Computed values

fluorinated m-HfO2(-111), F areal density 18.3 × 10¹⁴ cm⁻², ligand transfer F* + TiCl4 → Cl* + TiFCl3, which hands Cl to a top Hf atom (originally bonded to 5 F and 3 O), in-plane supercell area: 1.31 nm2
functional: r2SCAN+rVV10
remark: the ligand ends on another atom; the starting site has a lower form; the surface is metastable, as it has a lower form
zero-point correction to the reaction energy (from the separated reactants to the separated products): 0.00 eV

reaction MgCl(NH2)(g) + e⁻ → MgCl(g) + NH2⁺(g) + 2e⁻
functional: r2SCAN-D4//ωB97X-D3(BJ)
remark: not checked against measurements
thermochemical threshold energy at 0 K: 14.39 eV